Crystal & Space group & Case & Method & Result \\
\hline
Ac2AuAs2O & No. 12 & - & r²SCAN & ΔE_f -1.90 eV per atom \\
huntite-type terbium ferroborate & - & - & r²SCAN+U shifted to the HSE06 gap & n_∞ 1.92; ion-clamped dielectric constant 3.69; optical constant n at 589 nm 1.97; Δn(λ → ∞) 0.077; birefringence Δn at 589 nm 0.085; reciprocal dispersive power 23 \\
NiHf2N2 & No. 139 & - & r²SCAN & CIELAB lightness L* 64; CIELAB red-green coordinate a* 3; b* 5; chroma (C*_ab) 6 \\
SrMgIn6 & No. 123 & - & r²SCAN & average Sr Bader charge 1.38 e; average Mg Bader charge 1.46 e; average In Bader charge -0.47 e \\
La3BiS2 & No. 164 & - & HSE06 & calculated electronic band gap E_g with SOC included 0.00 eV \\
MgSn2Bi & No. 11 & - & r²SCAN+rVV10 & mean atomic volume 27.1 Å^3/atom \\
Au2Se & No. 224 & - & r²SCAN+rVV10 & ΔE_f 0.11 eV per atom \\
Cu2ZnOsO6 & No. 15 & - & r²SCAN+U & electron occupation of the 3d subshell per copper atom 9.5; occupied Cu 3d band centre relative to the VBM -1.95 eV; electron occupation of the 3d subshell per zinc atom 9.9; occupied Zn 3d band centre relative to the VBM -5.01 eV; electron occupation of the 5d subshell per osmium atom 4.9; occupied Os 5d band centre relative to the VBM -6.02 eV \\
ScNb3Ru4 & No. 47 & Mössbauer signal from 99Ru nuclei & r²SCAN & mean isomer shift δ with respect to metallic ruthenium 0.00 mm/s \\
La3Zn9Ga2 & No. 71 & - & r²SCAN & electron occupation of the 5d subshell per lanthanum atom 2.9; lanthanum 5d band centre (filled states only, Fermi level at zero) -2.11 eV; electron occupation of the 4f subshell per lanthanum atom 0.2; lanthanum 4f band centre (filled states only, Fermi level at zero) -1.43 eV; electron occupation of the 3d subshell per zinc atom 9.9; zinc 3d band centre (filled states only, Fermi level at zero) -7.35 eV \\
YRuRh2C & No. 123 & - & r²SCAN & interband contribution to ε_2 at 3 eV 20; interband contribution to ε_2 at 5 eV 12 \\
KC3O4N5 & No. 14 & - & r²SCAN & m*_h,a 15 mₑ \\